Computed values

Crystal; Space group; Method; Remark; ΔE_mix vs. Pmm2 TaTiCo6 and Pmm2 TaTiRu6 [meV/atom]
TaTiCo3Ru3; Pm; BEEF-vdW; doubtful: it includes the strain energy of another functional's geometry; 16.66
TaTiCo5Ru; Pmm2; SevenNet-0 (machine-learned potential); doubtful: the cell and its end members may not have kept one structure; 1.548